Calculated properties

Within r2SCAN, Y$_7$InO$_{12}$ (Pm, No. 6) is found to have a conduction-band effective mass of 0.88 mₑ.

Hf$_4$Ni$_4$Pb$_3$Si (P$\bar{4}$3m, No. 215) was studied in PBEsol, where its conduction-band effective mass equals 0.53 mₑ.

Within PBEsol, Hf$_2$GeSiO$_8$ (I$\bar{4}$, No. 82) is found to have a conduction-band effective mass of 1.21 mₑ.

MgCd2Hg2S2Te3 (Cm) was studied in r2SCAN, where its conduction-band effective mass equals 0.09 mₑ.

Within WC, KAuO$_2$ (P2$_1$/c, No. 14) is found to have a conduction-band effective mass of 0.81 mₑ.

Within PBE+SOC, InGa$_5$P$_3$SbAs$_2$ (Pm, No. 6) is found to have a conduction-band effective mass of 0.06 mₑ.

A sheet of Janus SnSSe (P3m1) (3 layers) was studied in LDA, where its conduction-band effective mass equals 0.35 mₑ.

Within SCAN, SnSi$_5$C$_6$ (Cm, No. 8) is found to have a conduction-band effective mass of 0.30 mₑ.

InAl2P2As (P3m1) was studied in PBEsol, where its conduction-band effective mass equals 0.34 mₑ.

InGaAlN$_3$ (P3m1, No. 156) was studied in PBE, where its conduction-band effective mass equals 0.12 mₑ.

Within revPBE, an atomically thin sheet of ordered Hf$_{0.75}$Zr$_{0.25}$S$_2$ (P$\bar{3}$m1, No. 164) (2-layer) is found to have a conduction-band effective mass of 0.44 mₑ.

Within RPBE, CdAgAsO$_4$ (Cmcm, No. 63) (remark: doubtful: the gap is so narrow that the bands may be inverted) is found to have a conduction-band effective mass of 0.26 mₑ.

Within LDA, InAlO$_3$ (R3c, No. 161) is found to have a conduction-band effective mass of 0.30 mₑ.

LaSi2NbO8 (I-4m2) was studied in PBEsol (remark: doubtful), where its conduction-band effective mass equals 3.46 mₑ.

Within PBE, ZnInGaTe4 (I-4) is found to have a conduction-band effective mass of 0.10 mₑ.

Within r2SCAN+D3(BJ), a sheet of ZrSn3Se8 (P-3m1) (2 layers) is found to have a conduction-band effective mass of 0.30 mₑ.

ordered MoSe$_{0.5}$Te$_{1.5}$ (Pmn2$_1$, No. 31) was studied in vdW-DF-C09, where its conduction-band effective mass equals 0.51 mₑ.

Within r2SCAN, hexagonal perovskite RbNiCl$_3$ (remark: doubtful) is found to have a conduction-band effective mass of 5.63 mₑ.

Mo$_3$SeS$_5$ (Cm, No. 8) was studied in LDA, where its conduction-band effective mass equals 0.86 mₑ.

Within WC, GaAl$_3$B$_2$As$_4$P$_2$ (Cm, No. 8) (remark: doubtful: the gap is so narrow that the bands may be inverted) is found to have a conduction-band effective mass of 0.27 mₑ.

Ga$_2$ScInO$_6$ (P1, No. 1) was studied in PBEsol, where its conduction-band effective mass equals 0.29 mₑ.

Within RPBE, ordered Sn$_{0.5}$Si$_{0.5}$O$_2$ (C2, No. 5) is found to have a conduction-band effective mass of 0.57 mₑ.

Within PBE, Al$_6$Sb$_5$As (P31m, No. 157) is found to have a conduction-band effective mass of 0.13 mₑ.

Within MS2, ordered Cs$_{0.5}$Rb$_{0.5}$O (Imm2, No. 44) is found to have a conduction-band effective mass of 0.62 mₑ.

Within PBEsol, Sr$_2$CaMgC$_4$O$_{12}$ (Pm, No. 6) is found to have a conduction-band effective mass of 1.97 mₑ.

ordered Ga$_{0.8}$Al$_{0.2}$P (Imm2, No. 44) was studied in PBE (remark: doubtful), where its conduction-band effective mass equals 0.34 mₑ.

KLiTaNbO$_6$ (R3, No. 146) was studied in PBE, where its conduction-band effective mass equals 0.86 mₑ.

LuGaAl$_2$O$_6$ (R3, No. 146) was studied in mBJ, where its conduction-band effective mass equals 0.44 mₑ.

ordered TlSe$_{0.25}$S$_{0.75}$ (Fmm2, No. 42) was studied in optB86b-vdW, where its conduction-band effective mass equals 0.27 mₑ.

Al$_6$AsP$_2$Sb$_3$ (P31m, No. 157) was studied in PBE (remark: doubtful: the gap is so narrow that the bands may be inverted), where its conduction-band effective mass equals 0.14 mₑ.

Within PBE, ordered KBr$_{0.25}$Cl$_{0.75}$ (Im$\bar{3}$m, No. 229) is found to have a conduction-band effective mass of 0.39 mₑ.

Sc$_3$GaInN$_5$ (Fmm2, No. 42) was studied in r2SCAN, where its conduction-band effective mass equals 0.32 mₑ.